Al<sub>3</sub>B<sub>2</sub>As<sub>4</sub>Sb [#160] by PBEsol+D3(BJ)-ATM -> D(E) averaged from about 0.2 eV below to about 0.2 eV above E<sub>F</sub> 0.120 states/eV per atom
ZnAsS [#31] by BEEF-vdW (remark: doubtful: it relaxed to a cell whose proportions differ from the given one's by over 8%) -> D(E) averaged from about 0.2 eV below to about 0.2 eV above E<sub>F</sub> 0.361 states/eV per atom
TiAgGa<sub>2</sub> [#123] by rSCAN -> D(E) averaged from about 0.2 eV below to about 0.2 eV above E<sub>F</sub> 0.416 states/eV per atom, mean magnitude of the group velocity on the Fermi surface 5.097 10⁵ m/s
Sr<sub>2</sub>BeAs<sub>2</sub> [#36], at the lattice parameters of Sr<sub>2</sub>BeP<sub>2</sub> by revTPSS -> D(E) averaged from about 0.2 eV below to about 0.2 eV above E<sub>F</sub> 0.095 states/eV per atom
KSrHf<sub>2</sub>O<sub>6</sub> [#123] by OFR2 -> D(E) averaged from about 0.2 eV below to about 0.2 eV above E<sub>F</sub> 0.537 states/eV per atom
Rh<sub>3</sub>Al [#194] by HSE06 -> D(E) averaged from about 0.2 eV below to about 0.2 eV above E<sub>F</sub> 0.498 states/eV per atom
TiPt<sub>4</sub>Al<sub>3</sub> [#139] by HSEsol -> D(E) averaged from about 0.2 eV below to about 0.2 eV above E<sub>F</sub> 0.347 states/eV per atom
LaAu<sub>2</sub>ZnAl<sub>2</sub> [#164] by OFR2 -> D(E) averaged from about 0.2 eV below to about 0.2 eV above E<sub>F</sub> 0.504 states/eV per atom